Relaxed structures from a DFT study of the aqueous cleavage of the Ge-Si bond of Ge(SiH3)3-SiH3 (a cluster model of SiGe) by F⁻ with NH4⁺; 3 further explicit waters, its parts already together

They can include metastable forms and fragments. Learned potentials proposed many of the starting structures.

The reactants' complex (1 F, 1 Ge, 22 H, 1 N, 3 O and 4 Si atoms, singlet), relaxed in B3LYP-D4 in a continuum of water:
32
pbc="F F F"
Si -1.472 -0.382 4.132
Ge -0.679 0.251 1.966
Si 1.504 1.199 2.205
Si -0.643 -1.677 0.552
Si -2.17 1.868 1.029
F 0.057 -0.411 -3.7
N 1.076 1.182 -1.901
O 2.842 -0.82 -0.909
O 1.563 -2.328 -2.808
O -2.427 -0.044 -2.951
H -2.83 -0.978 4.03
H -0.563 -1.384 4.749
H -1.541 0.804 5.025
H 1.513 2.16 3.339
H 2.502 0.132 2.478
H 1.91 1.924 0.973
H -1.934 -2.405 0.666
H 0.455 -2.593 0.954
H -0.446 -1.279 -0.86
H -2.092 3.157 1.764
H -3.572 1.375 1.075
H -1.806 2.111 -0.395
H 0.343 1.518 -1.269
H -2.362 0.609 -2.239
H 1.576 1.988 -2.287
H 1.74 0.572 -1.378
H 2.764 -1.238 -0.039
H 2.434 -1.46 -1.547
H 2.133 -2.623 -3.533
H 0.97 -1.627 -3.205
H -1.486 -0.197 -3.235
H 0.641 0.597 -2.681

The products' complex (1 F, 1 Ge, 22 H, 1 N, 3 O and 4 Si atoms, singlet), relaxed in B3LYP-D4 in a continuum of water:
32
pbc="F F F"
Si -0.076 -3.052 0.115
Ge -0.355 -0.73 -0.415
Si -2.673 -0.229 -0.727
Si 1.294 0.622 0.654
Si 4.068 -2.203 0.013
F -1.192 -0.611 1.868
N -1.851 1.846 2.29
O 0.32 -0.52 -2.203
O -0.121 2.159 -2.382
O -1.297 3.317 -0.138
H 0.505 -3.808 -1.029
H 0.824 -3.223 1.285
H -1.39 -3.665 0.448
H -3.477 -1.377 -0.231
H -2.964 -0.067 -2.179
H -3.142 0.995 -0.036
H 0.751 1.835 1.31
H 2.323 1.057 -0.328
H 1.974 -0.199 1.69
H 3.758 -2.759 1.351
H 4.866 -3.187 -0.76
H 4.841 -0.946 0.162
H -1.656 2.379 1.415
H -1.587 0.808 2.154
H -1.307 2.25 3.059
H -2.847 1.928 2.518
H 2.806 -1.921 -0.712
H -0.191 -1.033 -2.847
H 0.732 2.591 -2.538
H 0.074 1.185 -2.413
H -2.119 3.697 -0.48
H -0.888 2.863 -0.914

An intermediate (1 F, 1 Ge, 22 H, 1 N, 3 O and 4 Si atoms, singlet), relaxed in B3LYP-D4 in a continuum of water:
32
pbc="F F F"
Si 0.303 -0.503 -1.52
Ge 0.97 0.093 0.705
Si 2.359 -1.398 1.957
Si 0.634 2.321 1.512
Si 1.848 2.993 -2.275
F -0.748 -0.491 1.518
N -3.439 -2.106 -0.627
O 3.061 0.843 -0.165
O -1.472 -3.065 1.147
O -2.983 0.49 0.351
H -0.524 -1.737 -1.447
H -0.518 0.576 -2.122
H 1.485 -0.772 -2.374
H 3.207 -0.623 2.899
H 3.239 -2.162 1.035
H 1.52 -2.349 2.729
H -0.46 2.965 0.744
H 1.861 3.147 1.429
H 0.212 2.223 2.936
H 2.566 4.313 -2.54
H 0.456 3.568 -2.042
H 1.651 2.578 -3.731
H -3.377 -1.087 -0.387
H -2.166 0.215 0.824
H -3.17 -2.251 -1.606
H -2.773 -2.613 0.003
H 2.763 1.545 -0.856
H 3.534 0.171 -0.684
H -1.787 -3.442 1.983
H -1.167 -2.157 1.373
H -2.69 1.164 -0.282
H -4.395 -2.446 -0.484
